Computed values

[r²SCAN] (33-61) twin boundary of TaN with the WC structure (remark: not checked against measurements): grain boundary energy = 2.875 J/m², excess volume per area = 0.58 Å
[scalar-relativistic r2SCAN] an isolated pair of neutral Be and B atoms, lowest electronic state found: highest occupied orbital energy (0.05 Å apart) = -10.74 eV, highest occupied orbital energy (0.07 Å apart) = -10.52 eV, highest occupied orbital energy (0.1 Å apart) = -10.03 eV, highest occupied orbital energy (0.125 Å apart) = -9.65 eV, highest occupied orbital energy (0.15 Å apart) = -9.36 eV, highest occupied orbital energy (0.2 Å apart) = -9.09 eV
[HSE06 on r2SCAN geometries] amorphous InGaZnO_x (In/Ga/Zn molar ratio 4/1/1), Ga atom (bonded to 4 O; 2.45 Å from the defect) at interstitial H (charge -1; as a hydroxyl; nearest metals Zn at 2.3 Å, Ga at 2.5 Å, In at 2.5 Å, Zn at 2.7 Å and Ga at 2.8 Å) (remark: such values missed their lab check; a learned potential made the glass; it may ionize in a larger cell; metals trap two of the electrons, and in HSE06 such forms are almost never as stable as charge +1; the sign means little, as η is near 1): quadrupole coupling C_Q of ⁷¹Ga = -14.8 MHz
[r2SCAN on r2SCAN+rVV10 geometries] MgAl2O4 with an amorphous structure, reaction Mg-O + H2O → Mg-OH + H-O of one molecule with one Mg-O bond, at one 2.27 Å bond chosen for a low-lying TS, where the attacked Mg has 5 O neighbors and the leaving O has 2 Al and 2 Mg, at 86°, 89° and 127° to the bond (remark: barely checked against measurements; a learned potential made the glass; other bonds change too; probably about 0.2 eV too low, to judge by coupled cluster on molecules; the search is unsure in glasses with a metal): transition-state energy (relative to the free gas and the empty glass) = -0.05 eV
[HSE06 (partly with r2SCAN force constants) + T-matrix and Boltzmann transport] c-boron phosphide, substitutional Ti on the B site (TiB), charge state +1, off-center Ti, free-carrier scattering neglected, defect concentration 1×10²⁰ cm⁻³ (remark: the same calculation in r2SCAN missed its lab check on dopants that give free carriers; from a small supercell, whose images affect the defect strongly): mean phonon-defect scattering rate from the force-constant change alone (1.5 THz) = 0.14 ns⁻¹, mean phonon-defect scattering rate from the force-constant change alone (2 THz) = 0.44 ns⁻¹, mean phonon-defect scattering rate from the force-constant change alone (3 THz) = 2.5 ns⁻¹, mean phonon-defect scattering rate from the force-constant change alone (4 THz) = 9.3 ns⁻¹, mean phonon-defect scattering rate from the force-constant change alone (6 THz) = 120 ns⁻¹, mean phonon-defect scattering rate from the force-constant change alone (8 THz) = 180 ns⁻¹
[PBE0-D3(BJ)] gaseous WO2Et2: dipole moment = 4.42 D, HOMO energy = -8.12 eV, calculated HOMO-LUMO gap = 5.94 eV, zero-point energy = 354.5 kJ/mol, standard entropy at 298 K = 427 J/(mol K), harmonic wavenumber of the strongest infrared band = 1015 cm-1
[r2SCAN+rVV10//rev-vdW-DF2] CH2CCHC(a) → CHCCHC(a) + H(a) on the Ru(10-11) facet (remark: the same calculation in rev-vdW-DF2 missed its lab check): activation barrier from the adsorbed reactant = 0.30 eV
[r2SCAN-D4//PBE0-D3(BJ)] gas-phase reaction Si(vinyl)(OMe)3 → SiH(OMe)3 + C2H2 (remark: not checked against measurements): reaction enthalpy at 298 K = 199.2 kJ/mol
[ωB97M-V without VV10//ωB97X-D3(BJ)] gaseous [MgF2]2, name: magnesium difluoride dimer (remark: not checked against measurements): mean static electronic polarizability = 4.85 Å³
[r²SCAN] B-Ta2O5 (C2/c), Y on Ta's site: distance from the Y atom to its nearest neighbour, O (charge 0) = 2.09 Å, displacement of the Y atom from the lattice site (charge 0) = 0.34 Å, distance from the Y atom to its nearest neighbour, O (charge -1) = 2.12 Å, displacement of the Y atom from the lattice site (charge -1) = 0.13 Å, distance from the Y atom to its nearest neighbour, O (charge -2) = 2.10 Å, displacement of the Y atom from the lattice site (charge -2) = 0.09 Å
[ωB97M-V/SMD//B3LYP-D4] third transition state in the aqueous cleavage of the Si-N bond of SiH(NH2)2-NHSiH3 (a cluster model of hydrogen-rich nitride or polysilazane) by F⁻, 3 further explicit waters, etchant at 1 mol/L, associative path; at this point: Si-N breaks: Si-N Wiberg bond order (bond to the leaving group) = 0.07, intrinsic atomic orbital charge on the central Si = 1.62 e, intrinsic atomic orbital charge on the leaving N = -1.02 e
[transition-state theory on r2SCAN+rVV10] Si(110), with one H on each top Si atom, etch step (*Si)(*SiH)2SiH + HCl(g) → (*Si)(*SiH)2SiCl + H2(g) (HCl replacing H), 1.25 nm² cell (remark: this method missed its lab check on barriers): log10 of the rate of crossing the barrier in s⁻¹ (from the gas at 1 Torr, per free site, 25 °C) = -17.5, log10 of the rate of crossing the barrier in s⁻¹ (from the gas at 1 Torr, per free site, 250 °C) = -8.5, log10 of the rate of crossing the barrier in s⁻¹ (from the gas at 1 Torr, per free site, 600 °C) = -3.6, log10 of the rate constant of crossing the barrier in s⁻¹ (from the adsorbed state, 25 °C) = -10.6
[r2SCAN+rVV10//rev-vdW-DF2] reaction ring-C6* → chain-C6* on Co/Si-terminated CoSi(100), chain-C6: a chain of bare carbon atoms, ring-C6: a ring of bare carbon atoms (remark: the same calculation in rev-vdW-DF2 missed its lab check; the surface itself rearranges; the barrier may be too low, as DFT didn't follow the whole path; the slab's lower magnetic state isn't used): activation barrier from the adsorbed reactant = 0.58 eV
[HSE06 on r2SCAN geometries] InGaZnO4 in a low-density amorphous state at 5.53 g/cm³, O atom (bonded to 1 In, 1 Ga and 2 Zn; to 1 In, 1 Ga and 1 Zn without the defect; 3.34 Å from the defect) at an O vacancy (charge 0; the missing O was bonded to 2 In and 1 Ga; nearest metals In at 1.5 Å, Ga at 1.7 Å, In at 2.5 Å, Zn at 3.2 Å and In at 3.5 Å) (remark: such values missed their lab check; a learned potential made the glass; the sign means little, as η is near 1): quadrupole coupling C_Q of ¹⁷O = 2.88 MHz
[harmonic transition-state theory on r2SCAN+rVV10//rev-vdW-DF2] the reaction CH3CH* → CH3* + CH* on Si-terminated HfSi(210) (axes b < c < a) (remark: the same calculation in rev-vdW-DF2 missed its lab check on barriers): log10 of the forward rate constant in s⁻¹ (200 °C) = -2.7, log10 of the forward rate constant in s⁻¹ (300 °C) = 0.3, log10 of the forward rate constant in s⁻¹ (400 °C) = 2.4, log10 of the backward rate constant in s⁻¹ (300 °C, per site at unit coverages) = 4.1
[scalar-relativistic LDA] free pair of neutral nitrogen and bismuth atoms, zero of energy at infinitely separated atoms, lowest electronic state obtained (remark: not checked against measurements; lacks spin-orbit coupling, which matters here): interaction energy (0.8 Å apart) = 189.5 eV, interaction energy (0.9 Å apart) = 118.2 eV, interaction energy (1 Å apart) = 74.29 eV, interaction energy (1.1 Å apart) = 45.31 eV, interaction energy (1.2 Å apart) = 26.11 eV, interaction energy (1.3 Å apart) = 13.64 eV